Calculated properties

Pm-3m LaMg(111) on P63/mmc Ru(10-11), fit 4; r²SCAN+rVV10; work of separation (WoS): 3.52 J/m^2; shortest interfacial contact distance: 2.51 Å; work function of the film minus that of the substrate: -2.59 eV
orthorhombic RuSb2(101) on top of orthorhombic Ag3PS4(100); r²SCAN+rVV10; work of separation (WoS): 1.15 J/m^2; shortest interfacial contact distance: 2.39 Å; interface dipole: -0.0878 eV
cubic HoTe(100) on top of cubic TiN(100); r²SCAN+rVV10; work of separation (WoS): 1.04 J/m^2; shortest interfacial contact distance: 2.36 Å; work function of the film minus that of the substrate: 0.619 eV
Ibam SiS2(110) on Pm-3m KZnF3(100), fit 2; r²SCAN+rVV10; work of separation (WoS): 0.302 J/m^2; shortest interfacial contact distance: 2.67 Å; interface dipole: -1.29 eV